Relaxed structures from a DFT study of interstitial N at the C core of the Lomer edge dislocation in SiC (F-43m)

They can include metastable forms and reference structures, such as a clean host or a free molecule. Learned potentials proposed many of the starting structures, and made any amorphous part.

The defect in the dipole's cell (C280NSi280, net moment 1 μB), relaxed in r2SCAN:
561
Lattice="15.3561 -15.482 -1.5404 15.3562 15.482 1.5401 0 0 12.3218" pbc="T T T"
Si 15.317 -13.82 0
C 13.919 -12.652 -0.001
C 16.972 -12.724 0
Si 15.75 -9.395 0
Si 18.83 -9.441 0
Si 12.74 -9.319 -0.001
Si 9.726 -9.217 -0.006
C 20.434 -8.352 0
C 14.279 -8.263 0
C 17.317 -8.301 0
C 8.187 -8.201 -0.002
C 11.268 -8.213 -0.003
Si 6.652 -5.165 0
Si 9.726 -5.165 0
Si 12.735 -5.073 0
Si 15.735 -4.984 -0.001
Si 18.828 -4.943 -0.002
Si 21.98 -4.886 0.002
Si 25.141 -4.899 0.009
C 8.189 -4.179 0
C 5.181 -4.061 0.001
C 11.197 -4.061 0
C 14.165 -3.905 0
C 17.22 -3.853 -0.002
C 20.349 -3.787 -0.004
C 26.76 -3.796 0.001
C 23.581 -3.732 0.017
Si 7.038 -1.041 0
Si 9.336 -1.041 0.001
Si 4.18 -0.678 0.001
Si 12.192 -0.676 0.001
Si 1.131 -0.583 0
Si 15.241 -0.575 0.001
Si 18.343 -0.498 -0.001
Si 28.74 -0.516 -0.002
Si 21.573 -0.384 -0.029
Si 25.546 -0.37 -0.006
C 15.071 -14.906 1.54
Si 14.077 -11.564 1.539
Si 17.126 -11.631 1.54
C 18.762 -10.559 1.54
C 15.667 -10.488 1.54
C 12.679 -10.375 1.538
Si 8.188 -7.189 1.54
Si 11.272 -7.191 1.538
Si 14.29 -7.193 1.539
Si 17.328 -7.189 1.539
Si 20.437 -7.203 1.54
Si 23.548 -7.211 1.541
C 6.644 -6.179 1.541
C 9.734 -6.18 1.54
C 12.778 -6.12 1.54
C 15.791 -6.077 1.539
C 18.87 -6.07 1.539
C 21.992 -6.039 1.541
Si 8.188 -3.176 1.54
Si 5.253 -3.018 1.541
Si 11.124 -3.018 1.54
Si 14.04 -2.819 1.541
Si 17.097 -2.753 1.54
Si 20.258 -2.664 1.537
Si 26.838 -2.669 1.538
Si 23.556 -2.548 1.538
C 6.773 -2.05 1.541
C 9.604 -2.05 1.541
C 3.933 -1.759 1.541
C 12.444 -1.758 1.541
C 15.462 -1.665 1.54
C 18.557 -1.607 1.537
C 28.534 -1.612 1.539
C 21.771 -1.486 1.533
C 25.323 -1.485 1.537
Si 6.236 1.435 1.541
Si 10.136 1.436 1.541
Si 3.05 1.598 1.54
Si 13.32 1.602 1.542
Si 16.408 1.673 1.545
Si 19.426 1.763 1.55
Si 27.651 1.756 1.538
Si 22.248 2.073 1.526
Si 24.831 2.078 1.532
C 8.186 2.409 1.541
C 4.782 2.656 1.54
C 11.589 2.657 1.541
C 14.753 2.765 1.543
C 20.697 3.045 1.542
C 26.386 3.043 1.537
C 23.539 3.311 1.532
Si 6.623 5.946 1.541
Si 9.752 5.946 1.542
Si 12.899 6.045 1.545
Si 18.995 6.165 1.545
Si 22.003 6.267 1.538
C 8.189 7.109 1.541
C 11.299 7.128 1.543
C 14.409 7.189 1.548
C 17.454 7.22 1.545
C 20.464 7.273 1.542
Si 19 10.408 1.542
Si 12.918 10.533 1.542
Si 16.005 10.493 1.542
C 14.524 11.621 1.541
C 17.572 11.574 1.541
C 17.801 2.846 1.551
Si 15.97 6.103 1.553
Si 15.318 -13.82 3.08
C 13.921 -12.652 3.08
C 16.972 -12.724 3.08
Si 15.751 -9.394 3.079
Si 18.83 -9.441 3.08
Si 12.742 -9.318 3.077
Si 9.728 -9.215 3.079
C 20.433 -8.352 3.08
C 14.281 -8.261 3.079
C 17.317 -8.301 3.08
C 8.187 -8.202 3.081
C 11.27 -8.212 3.079
Si 6.651 -5.164 3.081
Si 9.726 -5.165 3.08
Si 12.735 -5.073 3.08
Si 15.733 -4.985 3.081
Si 18.823 -4.945 3.08
Si 21.969 -4.881 3.079
Si 25.129 -4.886 3.079
C 8.189 -4.178 3.081
C 5.181 -4.06 3.081
C 11.197 -4.061 3.08
C 14.164 -3.905 3.081
C 17.216 -3.855 3.081
C 20.341 -3.79 3.079
C 26.752 -3.792 3.08
C 23.55 -3.7 3.078
Si 7.039 -1.041 3.081
Si 9.338 -1.041 3.081
Si 4.18 -0.678 3.081
Si 12.196 -0.676 3.081
Si 1.129 -0.583 3.081
Si 15.248 -0.579 3.082
Si 18.353 -0.513 3.081
Si 28.737 -0.516 3.08
Si 21.552 -0.37 3.074
Si 25.541 -0.368 3.077
C 5.899 0.376 3.081
C 10.476 0.377 3.081
C 2.802 0.515 3.081
C 13.573 0.518 3.082
C 16.66 0.582 3.083
C 19.757 0.674 3.086
C 27.33 0.671 3.079
C 22.725 1.062 3.071
C 24.363 1.062 3.075
Si 8.187 3.577 3.081
Si 4.908 3.761 3.08
Si 11.465 3.763 3.082
Si 14.603 3.856 3.083
Si 17.651 3.926 3.088
Si 20.608 4.096 3.081
Si 26.48 4.096 3.076
Si 23.543 4.277 3.074
C 6.597 4.783 3.08
C 9.777 4.783 3.081
C 12.968 4.923 3.082
C 16.06 5.001 3.086
C 19.054 5.108 3.085
C 22.014 5.263 3.08
C 25.073 5.262 3.077
Si 11.301 8.274 3.084
Si 14.403 8.297 3.084
Si 17.447 8.288 3.084
Si 20.462 8.293 3.082
C 9.753 9.434 3.086
C 12.865 9.41 3.083
C 15.946 9.401 3.083
C 18.958 9.362 3.083
Si 14.64 12.723 3.081
Si 17.694 12.66 3.081
C 16.271 13.811 3.081
C 15.074 -14.905 4.621
Si 14.08 -11.562 4.619
Si 17.128 -11.63 4.62
C 18.763 -10.559 4.62
C 15.67 -10.487 4.62
C 12.685 -10.37 4.616
Si 8.188 -7.189 4.621
Si 11.273 -7.191 4.62
Si 14.29 -7.194 4.62
Si 17.328 -7.189 4.621
Si 20.437 -7.203 4.62
Si 23.548 -7.211 4.618
C 6.643 -6.179 4.621
C 9.735 -6.18 4.621
C 12.778 -6.12 4.621
C 15.791 -6.078 4.622
C 18.87 -6.071 4.621
C 21.992 -6.038 4.618
Si 8.189 -3.176 4.621
Si 5.253 -3.018 4.621
Si 11.125 -3.018 4.621
Si 14.041 -2.819 4.622
Si 17.097 -2.753 4.622
Si 20.259 -2.666 4.62
Si 26.839 -2.669 4.62
Si 23.558 -2.549 4.617
C 6.773 -2.05 4.621
C 9.604 -2.05 4.621
C 3.933 -1.759 4.621
C 12.444 -1.758 4.622
C 15.463 -1.666 4.623
C 18.559 -1.607 4.625
C 28.534 -1.612 4.62
C 21.775 -1.488 4.616
C 25.323 -1.485 4.618
Si 6.236 1.435 4.621
Si 10.138 1.435 4.621
Si 3.051 1.598 4.621
Si 13.323 1.601 4.622
Si 16.413 1.669 4.622
Si 19.438 1.758 4.624
Si 27.654 1.757 4.619
Si 22.255 2.075 4.613
Si 24.836 2.08 4.615
C 8.186 2.409 4.621
C 4.782 2.656 4.621
C 11.591 2.657 4.622
C 14.757 2.762 4.623
C 17.809 2.838 4.626
C 20.703 3.043 4.623
C 26.39 3.045 4.617
C 23.544 3.313 4.617
Si 6.622 5.945 4.62
Si 9.753 5.945 4.621
Si 12.901 6.042 4.621
Si 15.975 6.098 4.619
Si 18.997 6.162 4.624
Si 22.003 6.266 4.622
C 8.188 7.108 4.62
C 11.301 7.125 4.621
C 14.412 7.185 4.62
C 17.456 7.218 4.624
C 20.464 7.271 4.622
Si 19 10.409 4.622
Si 12.914 10.535 4.621
Si 16.003 10.494 4.622
C 14.52 11.622 4.621
C 17.571 11.575 4.622
C 23.577 -3.727 6.142
C 22.739 1.054 6.147
Si 17.627 3.951 6.147
Si 15.324 -13.819 6.16
C 16.976 -12.723 6.16
C 13.928 -12.649 6.16
Si 15.751 -9.395 6.161
Si 18.83 -9.441 6.161
Si 12.741 -9.319 6.159
Si 9.727 -9.216 6.161
C 20.434 -8.352 6.16
C 14.28 -8.263 6.16
C 17.317 -8.301 6.161
C 8.187 -8.202 6.161
C 11.269 -8.213 6.16
Si 6.651 -5.165 6.161
Si 9.727 -5.165 6.161
Si 12.736 -5.073 6.161
Si 15.735 -4.984 6.163
Si 18.828 -4.943 6.162
Si 21.979 -4.886 6.157
Si 25.139 -4.898 6.151
C 8.189 -4.179 6.161
C 5.181 -4.061 6.161
C 11.198 -4.061 6.161
C 14.165 -3.905 6.162
C 17.221 -3.852 6.165
C 20.349 -3.787 6.162
C 26.76 -3.796 6.158
Si 7.039 -1.041 6.161
Si 9.337 -1.041 6.161
Si 4.181 -0.678 6.161
Si 12.194 -0.676 6.162
Si 1.132 -0.583 6.161
Si 15.245 -0.577 6.164
Si 18.353 -0.508 6.167
Si 28.742 -0.516 6.161
Si 21.588 -0.387 6.167
Si 25.551 -0.369 6.159
C 5.9 0.377 6.161
C 10.474 0.378 6.162
C 2.804 0.515 6.161
C 13.569 0.52 6.164
C 16.656 0.587 6.168
C 19.755 0.677 6.178
C 27.336 0.672 6.16
C 24.374 1.063 6.158
Si 8.185 3.578 6.16
Si 4.909 3.762 6.161
Si 11.46 3.764 6.161
Si 14.593 3.862 6.159
Si 20.613 4.085 6.169
Si 26.488 4.103 6.153
Si 23.542 4.273 6.162
C 6.596 4.783 6.161
C 9.775 4.784 6.161
C 12.962 4.926 6.161
C 16.046 5.013 6.155
C 19.055 5.103 6.165
C 22.013 5.259 6.164
C 25.073 5.261 6.16
Si 11.301 8.274 6.158
Si 14.405 8.294 6.16
Si 17.446 8.286 6.162
Si 20.461 8.292 6.162
C 9.752 9.435 6.155
C 12.866 9.408 6.16
C 15.946 9.4 6.162
C 18.956 9.362 6.162
Si 14.641 12.723 6.161
Si 17.694 12.66 6.162
C 16.272 13.811 6.161
Si 19.317 1.845 7.635
C 15.085 -14.905 7.701
Si 14.08 -11.562 7.701
Si 17.128 -11.63 7.701
C 18.763 -10.559 7.701
C 15.67 -10.487 7.701
C 12.683 -10.373 7.7
Si 8.188 -7.188 7.7
Si 11.273 -7.191 7.7
Si 14.29 -7.195 7.701
Si 17.329 -7.189 7.701
Si 20.44 -7.203 7.701
Si 23.551 -7.212 7.699
C 6.642 -6.179 7.701
C 9.735 -6.18 7.701
C 12.779 -6.12 7.701
C 15.792 -6.079 7.702
C 18.873 -6.071 7.701
C 21.997 -6.04 7.699
Si 8.189 -3.177 7.701
Si 5.253 -3.019 7.701
Si 11.124 -3.019 7.701
Si 14.04 -2.82 7.702
Si 17.106 -2.751 7.706
Si 20.295 -2.667 7.709
Si 26.853 -2.673 7.699
Si 23.603 -2.593 7.674
C 6.773 -2.051 7.701
C 9.604 -2.05 7.701
C 3.935 -1.759 7.702
C 12.443 -1.757 7.703
C 15.461 -1.662 7.707
C 18.573 -1.585 7.718
C 21.895 -1.569 7.663
C 28.545 -1.613 7.701
C 25.345 -1.49 7.698
Si 6.237 1.435 7.701
Si 10.128 1.437 7.701
Si 3.054 1.598 7.701
Si 13.303 1.606 7.701
Si 16.37 1.69 7.695
Si 27.665 1.761 7.698
Si 22.272 2.026 7.708
Si 24.864 2.097 7.687
C 8.185 2.409 7.701
C 4.783 2.656 7.701
C 11.581 2.659 7.702
C 14.732 2.773 7.702
C 17.742 2.891 7.685
C 20.699 3.009 7.717
C 26.409 3.059 7.69
C 23.538 3.3 7.699
Si 6.623 5.946 7.701
Si 9.751 5.946 7.7
Si 12.897 6.044 7.7
Si 15.971 6.099 7.7
Si 18.992 6.161 7.703
Si 22.001 6.266 7.703
C 8.189 7.109 7.7
C 11.298 7.128 7.699
C 14.41 7.185 7.701
C 17.453 7.217 7.702
C 20.461 7.271 7.702
Si 19 10.408 7.702
Si 12.918 10.532 7.7
Si 16.005 10.492 7.702
C 14.523 11.621 7.701
C 17.572 11.574 7.702
Si 15.322 -13.819 9.241
C 13.924 -12.65 9.241
C 16.975 -12.723 9.241
Si 15.751 -9.395 9.241
Si 18.831 -9.441 9.241
Si 12.74 -9.32 9.241
Si 9.726 -9.217 9.238
C 20.435 -8.352 9.241
C 14.28 -8.263 9.241
C 17.317 -8.301 9.241
C 8.186 -8.202 9.239
C 11.269 -8.213 9.24
Si 6.651 -5.165 9.241
Si 9.727 -5.165 9.241
Si 12.736 -5.073 9.241
Si 15.736 -4.985 9.242
Si 18.83 -4.944 9.241
Si 21.989 -4.888 9.24
Si 25.143 -4.897 9.239
C 8.189 -4.179 9.241
C 5.181 -4.061 9.242
C 11.198 -4.061 9.241
C 14.166 -3.905 9.242
C 17.223 -3.854 9.243
C 20.359 -3.793 9.239
C 26.764 -3.797 9.24
C 23.584 -3.723 9.238
Si 7.037 -1.043 9.242
Si 9.332 -1.043 9.242
Si 4.183 -0.678 9.242
Si 12.177 -0.676 9.243
Si 1.139 -0.583 9.242
Si 15.197 -0.572 9.245
Si 21.931 -0.565 9.239
Si 18.2 -0.497 9.24
Si 28.762 -0.516 9.241
Si 25.607 -0.366 9.237
C 5.901 0.377 9.242
C 10.463 0.379 9.242
C 2.807 0.515 9.242
C 13.542 0.525 9.243
C 16.575 0.615 9.246
C 27.367 0.673 9.239
C 22.913 0.995 9.217
C 24.491 1.096 9.228
Si 8.184 3.578 9.242
Si 4.909 3.762 9.242
Si 11.455 3.765 9.242
Si 14.583 3.866 9.244
Si 20.598 4.087 9.247
Si 26.484 4.1 9.24
Si 23.536 4.267 9.24
C 6.596 4.784 9.241
C 9.773 4.785 9.242
C 12.956 4.929 9.242
C 16.037 5.016 9.244
C 19.045 5.107 9.243
C 22.007 5.256 9.239
C 25.068 5.257 9.239
Si 11.301 8.274 9.24
Si 14.405 8.293 9.242
Si 17.445 8.285 9.243
Si 20.46 8.292 9.242
C 9.755 9.435 9.237
C 12.868 9.407 9.241
C 15.946 9.399 9.242
C 18.956 9.361 9.242
Si 14.647 12.721 9.241
Si 17.697 12.659 9.242
C 16.276 13.811 9.242
C 19.373 0.922 9.276
Si 17.617 3.958 9.25
N 20.564 0.35 9.532
Si 22.23 1.999 10.736
C 15.073 -14.906 10.781
Si 14.078 -11.563 10.781
Si 17.126 -11.63 10.782
C 18.763 -10.559 10.782
C 15.668 -10.487 10.782
C 12.681 -10.372 10.783
Si 8.188 -7.189 10.78
Si 11.272 -7.191 10.78
Si 14.29 -7.195 10.781
Si 17.329 -7.189 10.781
Si 20.44 -7.203 10.781
Si 23.551 -7.211 10.782
C 6.643 -6.179 10.781
C 9.734 -6.18 10.781
C 12.778 -6.12 10.781
C 15.791 -6.079 10.781
C 18.873 -6.071 10.78
C 21.997 -6.039 10.782
Si 8.188 -3.177 10.782
Si 5.253 -3.019 10.782
Si 11.123 -3.019 10.782
Si 14.039 -2.82 10.783
Si 17.105 -2.75 10.782
Si 20.302 -2.667 10.77
Si 26.853 -2.672 10.781
Si 23.607 -2.602 10.807
C 6.772 -2.051 10.782
C 9.603 -2.05 10.782
C 3.934 -1.759 10.782
C 12.441 -1.757 10.782
C 15.459 -1.662 10.781
C 18.565 -1.581 10.768
C 21.923 -1.592 10.813
C 28.545 -1.613 10.78
C 25.346 -1.491 10.778
Si 6.236 1.435 10.782
Si 10.126 1.437 10.783
Si 3.053 1.598 10.782
Si 13.299 1.607 10.785
Si 16.363 1.698 10.798
Si 27.659 1.761 10.781
Si 24.846 2.094 10.782
C 8.184 2.409 10.782
C 4.783 2.656 10.782
C 11.578 2.66 10.783
C 14.724 2.777 10.787
C 17.714 2.921 10.827
C 20.682 3.027 10.777
C 26.398 3.055 10.785
C 23.512 3.285 10.768
Si 6.623 5.946 10.782
Si 9.751 5.946 10.782
Si 12.896 6.045 10.784
Si 15.969 6.1 10.79
Si 18.991 6.162 10.786
Si 22 6.266 10.778
C 8.189 7.109 10.782
C 11.298 7.129 10.783
C 14.408 7.186 10.785
C 17.452 7.218 10.784
C 20.461 7.271 10.782
Si 19 10.407 10.783
Si 12.921 10.531 10.782
Si 16.006 10.492 10.783
C 14.526 11.62 10.782
C 17.573 11.574 10.782
Si 19.283 1.884 10.873
C 5.899 0.377 12.322
C 10.472 0.378 12.322
C 2.803 0.515 12.322
C 13.565 0.521 12.322
C 16.646 0.593 12.321
C 19.726 0.698 12.326
C 27.333 0.672 12.319
C 22.726 1.052 12.311
C 24.363 1.059 12.31
Si 8.185 3.578 12.323
Si 4.909 3.762 12.322
Si 11.458 3.765 12.325
Si 14.588 3.867 12.331
Si 20.607 4.091 12.318
Si 26.483 4.101 12.322
Si 23.533 4.265 12.305
C 6.596 4.784 12.322
C 9.774 4.785 12.323
C 12.958 4.929 12.326
C 16.035 5.024 12.342
C 19.049 5.11 12.329
C 22.01 5.261 12.318
C 25.066 5.256 12.315
Si 11.301 8.275 12.324
Si 14.405 8.294 12.326
Si 17.446 8.286 12.325
Si 20.461 8.292 12.322
C 9.755 9.436 12.324
C 12.868 9.408 12.324
C 15.946 9.4 12.324
C 18.957 9.361 12.323
Si 14.647 12.722 12.323
Si 17.697 12.659 12.323
C 16.276 13.811 12.322
Si 17.612 3.968 12.357
